| Crystal | Space group | Case | Method | Theoretical band-gap energy [eV] | experimental value |
|---|---|---|---|---|---|
| SrPdAg | Imma, orthorhombic | - | HSE06 | 0.0 | - |
| Y₃NiZn₂Al₃(10-10) surface | P-62m, hexagonal | 12.0 Å thin film | HISS | 0.0 | - |
| Li4Ba2SrCaBi4 | C2/m | - | r²SCAN | 0.7 | - |
| Lu₂PbCl₂ | R-3m, rhombohedral | sheet, layer count 2 | rVV10 | 0.0 | - |
| Cs3PSe3 | R3m | - | GGA-PBEsol | 1.9 | - |
| FeRh4ZnSnPb | I-4m2 | - | HSE06 | 0.0 | - |
| BeCdHgTe₃ | Cm, monoclinic | - | HISS+SOC | 1.6 | - |
| tetragonal thallium monosulfide(101) surface | I4/mcm, tetragonal | 5.1 Å thin film | HSE06@PBE | 2.2 | bulk TlS (I4/mcm): band gap 0.9 eV |
| SrCa₂V₂O₈ | C2/m, monoclinic | - | vdW-DF3-opt2 | 3.5 | - |
| Ir₆Al₂B(111) surface | Fm-3m, cubic | 18.1 Å thin film | HSE06 | 0.0 | - |
| FePtCu₂(110) surface | P4mm, tetragonal | 7.6 Å thin film | HSE06 | 0.0 | - |
| Au₅Zn₂Ga₂ | - | (001) film, approximately 10 Å thick, indexed in the ordered unit cell, with Cu on the outermost Au sites | GGA-PBEsol | 0.0 | - |
| B₂Si₂Ge₂AsP | P-4, tetragonal | - | TASK | 0.5 | - |
| Pb₃CdTeSe₃ | P4mm, tetragonal | - | HSE06 | 0.3 | - |
| Rh₃Al(100) surface | I4/mmm, tetragonal | 5.7 Å thin film | HSE06 | 0.0 | - |
| Zn2Sn2GeO8 | C2/m | (100) surface, 5.2 Å film | GGA-PBEsol | 2.2 | - |
| V₃C₂(010) surface | Cmcm, orthorhombic | 9.3 Å thin film | HSE06 | 0.0 | - |
| AuAl | P63/mcm | - | LDA | 0.0 | AuAl (phase not stated): band gap 0 eV (metallic, no gap) |
| Mn2FeGa | Fm-3m | (110) surface, 8.2 Å film | SOGGA | 0.0 | - |
| sodium bifluoride (NaHF₂) | Pnnm, orthorhombic | (001) facet, 5.2 Å thin film | LDA | 6.1 | - |
| ScTaGa(001) surface | P4/nmm, tetragonal | 14.9 Å thin film | HSE06 | 0.0 | - |
| Cd4I5Br3 | Pm | - | HSEsol | 3.2 | - |
| InAl₄As₄Sb | Imm2, orthorhombic | - | B1WC | 1.3 | - |
| WAlO₄ | I4₁/a, tetragonal | - | AM05 | 0.0 | - |
| Sc4FeCo3 | I4/mmm | (100) surface, 6.5 Å film | HSE06 | 0.0 | - |
| ZrTi4Fe5 | P4/mmm | - | HSE06 | 0.0 | - |
| TiCo₂Si | - | (110) film, ca. 8 Å thick, outermost cobalt exchanged for nickel | HSEsol | 0.0 | - |
| calcium metaplumbate (CaPbO₃) | Pnma, orthorhombic | (001) facet, 8.5 Å thin film | HSE06 | 1.7 | - |
| LiRaAgAs2 | F222 | - | GGA-PBEsol | 0.0 | - |
| Sc₃CoZn₂(110) surface | P4/mmm, tetragonal | 4.5 Å thin film | HISS | 0.0 | - |
| Ti4MoNi | P4/mmm | - | vdW-DF-C09 | 0.0 | - |
| full-Heusler Rh₂NiSn(110) surface | - | 6.5 Å thin film | HSE06 | 0.0 | - |